Calculated properties

Formula, Symmetry, Theory, Remark, Result
VCr2Rh5, I4/mmm, SevenNet-0 (machine-learned potential), -, isotropic shear modulus μ (Hill approximation) 55.99 GPa; Young's modulus (Voigt–Reuss–Hill average) 155.8 GPa; stiffness matrix element C11 348.7 GPa; stiffness matrix element C12 127.4 GPa; stiffness matrix element C13 227.8 GPa; stiffness matrix element C33 289.1 GPa
Ru2IrCo4, "R3m, #160", MACE-MPA-0 (machine-learned potential), -, isotropic shear modulus μ (Hill approximation) 134.6 GPa; Young's modulus (Voigt–Reuss–Hill average) 341.4 GPa; stiffness matrix element C11 480.6 GPa; stiffness matrix element C12 169.0 GPa; stiffness matrix element C13 123.6 GPa; stiffness matrix element C33 421.3 GPa
Pb6S5Te, "P2/m, #10", MACE-MPA-0 (machine-learned potential), -, isotropic shear modulus μ (Hill approximation) 23.08 GPa; Young's modulus (Voigt–Reuss–Hill average) 59.35 GPa; ν (Hill average) 0.286; aggregate compressional wave velocity V_P 3.223 km s⁻¹; transverse wave speed c_T in a polycrystalline solid 1.765 km s⁻¹; θ_D from the mean sound velocity 191.6 K
MgPt2Al, "P4/mmm, #123", PET-OMat-S (machine-learned potential), -, isotropic shear modulus μ (Hill approximation) 61.66 GPa; Young's modulus (Voigt–Reuss–Hill average) 161.7 GPa; stiffness matrix element C11 226.0 GPa; stiffness matrix element C12 83.70 GPa; stiffness matrix element C13 116.3 GPa; stiffness matrix element C33 198.1 GPa
Nb2RhAl3, P63/mmc, GGA-PBEsol, -, isotropic shear modulus μ (Hill approximation) 100.5 GPa; Young's modulus (Voigt–Reuss–Hill average) 252.9 GPa; stiffness matrix element C11 301.7 GPa; stiffness matrix element C12 87.37 GPa; stiffness matrix element C13 123.6 GPa; stiffness matrix element C33 301.1 GPa
TaNb7N12, Pm, PET-OMAD-S (machine-learned potential), -, isotropic shear modulus μ (Hill approximation) 154.0 GPa; Young's modulus (Voigt–Reuss–Hill average) 396.5 GPa; ω_max(Γ) of the simulation cell 726.8 1/cm; ν (Hill average) 0.288; aggregate compressional wave velocity V_P 7.817 km s⁻¹; transverse wave speed c_T in a polycrystalline solid 4.268 km s⁻¹
Fe3Pt2Pd, "P4/mmm, #123", EAM (force field), -, isotropic shear modulus μ (Hill approximation) 57.53 GPa; Young's modulus (Voigt–Reuss–Hill average) 157.3 GPa; stiffness matrix element C11 301.6 GPa; stiffness matrix element C12 125.8 GPa; stiffness matrix element C13 178.6 GPa; stiffness matrix element C33 215.8 GPa
Ca4Zn2Cd2As3P, Pm, MACE-MPA-0 (machine-learned potential), -, isotropic shear modulus μ (Hill approximation) 19.93 GPa; Young's modulus (Voigt–Reuss–Hill average) 52.23 GPa; ω_max(Γ) of the simulation cell 218.1 1/cm; ΔE_mix vs. P2/m Ca2ZnCdP2 and P2/m Ca2ZnCdAs2 4.832 meV/atom; ν (Hill average) 0.310; aggregate compressional wave velocity V_P 4.080 km s⁻¹
Be2AsN3, "Cmc21, #36", r²SCAN, -, isotropic shear modulus μ (Hill approximation) 162.8 GPa; Young's modulus (Voigt–Reuss–Hill average) 385.2 GPa; ν (Hill average) 0.183; aggregate compressional wave velocity V_P 9.844 km s⁻¹; transverse wave speed c_T in a polycrystalline solid 6.134 km s⁻¹; θ_D from the mean sound velocity 981.1 K
ScGa2CrO6, R3, GGA-PBEsol, -, isotropic shear modulus μ (Hill approximation) 85.45 GPa; Young's modulus (Voigt–Reuss–Hill average) 225.2 GPa; stiffness matrix element C11 343.7 GPa; stiffness matrix element C12 172.7 GPa; stiffness matrix element C13 135.4 GPa; stiffness matrix element C33 290.1 GPa
MgTiAuAg, "F-43m, #216", EAM (force field), -, isotropic shear modulus μ (Hill approximation) 22.46 GPa; Young's modulus (Voigt–Reuss–Hill average) 63.22 GPa; stiffness matrix element C11 119.2 GPa; stiffness matrix element C12 110.5 GPa; stiffness matrix element C44 55.91 GPa; ν (Hill average) 0.407
LiNbO3-type magnesium titanate, -, MACE-MPA-0 (machine-learned potential), -, isotropic shear modulus μ (Hill approximation) 75.82 GPa; Young's modulus (Voigt–Reuss–Hill average) 195.6 GPa; stiffness matrix element C11 296.8 GPa; stiffness matrix element C12 116.6 GPa; stiffness matrix element C13 83.88 GPa; stiffness matrix element C33 245.8 GPa
FeCo5Zn2, "I4/mmm, #139", PET-OMat-S (machine-learned potential), -, isotropic shear modulus μ (Hill approximation) 62.66 GPa; Young's modulus (Voigt–Reuss–Hill average) 166.6 GPa; stiffness matrix element C11 291.8 GPa; stiffness matrix element C12 46.99 GPa; stiffness matrix element C13 150.8 GPa; stiffness matrix element C33 187.2 GPa
Cu5Pd3Sn3, "Cm, #8", PET-OMat-S (machine-learned potential), -, isotropic shear modulus μ (Hill approximation) 25.52 GPa; Young's modulus (Voigt–Reuss–Hill average) 71.25 GPa; ω_max(Γ) of the simulation cell 186.4 1/cm; ν (Hill average) 0.396; aggregate compressional wave velocity V_P 3.918 km s⁻¹; transverse wave speed c_T in a polycrystalline solid 1.627 km s⁻¹
K2TlAgH4, "Imm2, #44", PET-MAD-S 1.6 (machine-learned potential), -, isotropic shear modulus μ (Hill approximation) 17.09 GPa; Young's modulus (Voigt–Reuss–Hill average) 41.00 GPa; ω_max(Γ) of the simulation cell 1344 1/cm; ν (Hill average) 0.200; aggregate compressional wave velocity V_P 3.166 km s⁻¹; transverse wave speed c_T in a polycrystalline solid 1.940 km s⁻¹
Sc2Ag3, "I4/mmm, #139", MACE-MPA-0 (machine-learned potential), -, isotropic shear modulus μ (Hill approximation) 37.57 GPa; Young's modulus (Voigt–Reuss–Hill average) 98.00 GPa; stiffness matrix element C11 113.2 GPa; stiffness matrix element C12 77.89 GPa; stiffness matrix element C13 66.05 GPa; stiffness matrix element C33 106.9 GPa
IrSn4, P4/nbm, PET-OMAD-S (machine-learned potential), -, isotropic shear modulus μ (Hill approximation) 34.46 GPa; Young's modulus (Voigt–Reuss–Hill average) 90.19 GPa; stiffness matrix element C11 132.6 GPa; stiffness matrix element C12 55.31 GPa; stiffness matrix element C13 56.15 GPa; stiffness matrix element C33 109.6 GPa
Cu3SbTe3Se, "Cm, #8", PET-OMAD-S (machine-learned potential), -, isotropic shear modulus μ (Hill approximation) 17.20 GPa; Young's modulus (Voigt–Reuss–Hill average) 46.96 GPa; ω_max(Γ) of the simulation cell 210.4 1/cm; ΔE_mix vs. I-42m Cu3SbSe4 and I-42m Cu3SbTe4 2.366 meV/atom; ν (Hill average) 0.365; aggregate compressional wave velocity V_P 3.618 km s⁻¹
NiPt3Ag2Cu2Al8, "Fmm2, #42", EAM (force field), -, isotropic shear modulus μ (Hill approximation) 42.02 GPa; Young's modulus (Voigt–Reuss–Hill average) 111.2 GPa; ω_max(Γ) of the simulation cell 314.2 1/cm; ΔE_mix vs. Pmm2 Pt2AgCuAl4 and Pmm2 Ni2AgCuAl4 -0.362 meV/atom; ν (Hill average) 0.323; aggregate compressional wave velocity V_P 4.402 km s⁻¹
Cd4HgS4Te, "Imm2, #44", Stillinger-Weber (force field), -, isotropic shear modulus μ (Hill approximation) 31.10 GPa; Young's modulus (Voigt–Reuss–Hill average) 79.20 GPa; ν (Hill average) 0.274; aggregate compressional wave velocity V_P 4.194 km s⁻¹; transverse wave speed c_T in a polycrystalline solid 2.341 km s⁻¹; θ_D from the mean sound velocity 260.2 K
Cs4Pb4I3Cl9, Pm, PET-MAD-S 1.6 (machine-learned potential), -, isotropic shear modulus μ (Hill approximation) 7.08 GPa; Young's modulus (Voigt–Reuss–Hill average) 18.38 GPa; ω_max(Γ) of the simulation cell 220.2 1/cm; ΔE_mix vs. Pnma CsPbI3 and Pnma CsPbCl3 15.72 meV/atom; ν (Hill average) 0.297; aggregate compressional wave velocity V_P 2.315 km s⁻¹
BaSrLa2Al4O12, I4/mmm, SevenNet-l3i5 (machine-learned potential), -, isotropic shear modulus μ (Hill approximation) 73.27 GPa; Young's modulus (Voigt–Reuss–Hill average) 192.4 GPa; ω_max(Γ) of the simulation cell 689.6 1/cm; ΔE_mix vs. P4/mmm BaLaAl2O6 and P4/mmm SrLaAl2O6 2.807 meV/atom; ν (Hill average) 0.313; aggregate compressional wave velocity V_P 6.819 km s⁻¹
CuIn, "P4/mmm, #123", SevenNet-0 (machine-learned potential), doubtful: it relaxed to a cell whose proportions differ from the given one's by over 8%, isotropic shear modulus μ (Hill approximation) 3.73 GPa; Young's modulus (Voigt–Reuss–Hill average) 11.03 GPa; stiffness matrix element C11 80.48 GPa; stiffness matrix element C12 78.83 GPa; stiffness matrix element C13 77.63 GPa; stiffness matrix element C33 88.43 GPa
BaOsCoO6, "P312, #149", GGA-PBEsol, -, isotropic shear modulus μ (Hill approximation) 39.47 GPa; Young's modulus (Voigt–Reuss–Hill average) 104.8 GPa; stiffness matrix element C11 213.6 GPa; stiffness matrix element C12 115.1 GPa; stiffness matrix element C13 57.38 GPa; stiffness matrix element C33 109.6 GPa
Mo8IrRuPt4Ni2, "Imm2, #44", PET-OMat-S (machine-learned potential), -, isotropic shear modulus μ (Hill approximation) 93.28 GPa; Young's modulus (Voigt–Reuss–Hill average) 249.4 GPa; ω_max(Γ) of the simulation cell 238.9 1/cm; ΔE_mix vs. Amm2 Mo4RuPt2Ni and Amm2 Mo4IrPt2Ni 0.188 meV/atom; ν (Hill average) 0.337; aggregate compressional wave velocity V_P 5.251 km s⁻¹
Cs2Cd2SnTe4, "C2/m, #12", SevenNet-l3i5 (machine-learned potential), -, isotropic shear modulus μ (Hill approximation) 6.73 GPa; Young's modulus (Voigt–Reuss–Hill average) 17.38 GPa; ν (Hill average) 0.292; aggregate compressional wave velocity V_P 2.114 km s⁻¹; transverse wave speed c_T in a polycrystalline solid 1.146 km s⁻¹; θ_D from the mean sound velocity 111.0 K
ordered InAs0.4Sb0.6, "R-3m, #166", MACE-MPA-0 (machine-learned potential), -, isotropic shear modulus μ (Hill approximation) 18.93 GPa; Young's modulus (Voigt–Reuss–Hill average) 50.40 GPa; stiffness matrix element C11 74.79 GPa; stiffness matrix element C12 34.97 GPa; stiffness matrix element C13 41.48 GPa; stiffness matrix element C33 63.63 GPa
K5RbAu2Br4, "C2, #5", r²SCAN, -, isotropic shear modulus μ (Hill approximation) 7.49 GPa; Young's modulus (Voigt–Reuss–Hill average) 19.18 GPa; ΔE_mix vs. Immm Rb3AuBr2 and Immm K3AuBr2 1.991 meV/atom; ν (Hill average) 0.280; aggregate compressional wave velocity V_P 2.579 km s⁻¹; transverse wave speed c_T in a polycrystalline solid 1.426 km s⁻¹
potassium manganese chloride, "P4/mbm, #127", GGA-PBEsol, not the ground state, isotropic shear modulus μ (Hill approximation) 16.70 GPa; Young's modulus (Voigt–Reuss–Hill average) 43.48 GPa; stiffness matrix element C11 51.70 GPa; stiffness matrix element C12 23.53 GPa; stiffness matrix element C13 28.88 GPa; stiffness matrix element C33 67.34 GPa
Ir3Co4, R3m, MACE-MPA-0 (machine-learned potential), -, isotropic shear modulus μ (Hill approximation) 134.6 GPa; Young's modulus (Voigt–Reuss–Hill average) 345.5 GPa; stiffness matrix element C11 531.6 GPa; stiffness matrix element C12 199.8 GPa; stiffness matrix element C13 133.0 GPa; stiffness matrix element C33 427.1 GPa
Sc2Zn2Sn, "P4/mbm, #127", GGA-PBEsol, -, isotropic shear modulus μ (Hill approximation) 55.11 GPa; Young's modulus (Voigt–Reuss–Hill average) 135.9 GPa; stiffness matrix element C11 164.0 GPa; stiffness matrix element C12 51.54 GPa; stiffness matrix element C13 53.50 GPa; stiffness matrix element C33 123.2 GPa
ordered Rb2S0.5Se0.5, "R-3m, #166", PET-MAD-S 1.6 (machine-learned potential), -, isotropic shear modulus μ (Hill approximation) 7.22 GPa; Young's modulus (Voigt–Reuss–Hill average) 18.83 GPa; stiffness matrix element C11 25.18 GPa; stiffness matrix element C12 10.94 GPa; stiffness matrix element C13 11.96 GPa; stiffness matrix element C33 24.47 GPa